Computed values

With r2SCAN+U, we obtain for Pu₂ZnCuO₈ [No. 65] an EFG Vzz (Cu) of 12.4 ×10²¹ V/m², a copper electric field gradient (EFG) asymmetry parameter of 0.35, an abs(CQ) for Cu of 66.0 MHz, a highest Cu NQR frequency of 33.7 MHz, an EFG Vzz (Zn) of -12.6 ×10²¹ V/m² and a zinc electric field gradient (EFG) asymmetry parameter of 0.15.

With r2SCAN meta-GGA, we obtain for NiY₂Sb₂ [No. 194] an EFG Vzz (Y) of -0.57 ×10²¹ V/m², an yttrium electric field gradient (EFG) asymmetry parameter of 0.00, an EFG Vzz (Ni) of 1.17 ×10²¹ V/m², a nickel electric field gradient (EFG) asymmetry parameter of 0.00, an abs(CQ) for Ni of 4.59 MHz and a highest Ni NQR frequency of 2.29 MHz.

With r2SCAN meta-GGA, we obtain for Pt₄Ca₂GeSi₃ [No. 115] an EFG Vzz (Ca) of 1.22 ×10²¹ V/m², a calcium electric field gradient (EFG) asymmetry parameter of 0.15, an abs(CQ) for Ca of 1.20 MHz, a highest Ca NQR frequency of 0.257 MHz, an EFG Vzz (Ge) of -7.79 ×10²¹ V/m² and a germanium electric field gradient (EFG) asymmetry parameter of 0.00.

Calculations on Mn4AsP3 [Pmm2] with r2SCAN meta-GGA yield an EFG Vzz (As) of -1.72 ×10²¹ V/m², an arsenic electric field gradient (EFG) asymmetry parameter of 0.35, an abs(CQ) for As of 12.9 MHz and a highest As NQR frequency of 6.60 MHz.